Calculated properties

r2SCAN+rVV10 run on NaNbTe2 (space group R3m), (11-20) surface finished: ionization energy = 4.2 eV
r2SCAN run on monoclinic Sm2O2(CO3) (samarium dioxycarbonate) (space group C2/c), (31-2) surface plane (remark: 4f levels left out) finished: ionization energy = 5.8 eV